DFT results

| formula | symmetry | functional | Frohlich coupling (hole) | Frohlich coupling (electron) |
|---|---|---|---|---|
| In3AlN4 | Cm, no. 8 | r²SCAN | 0.87 | 0.28 |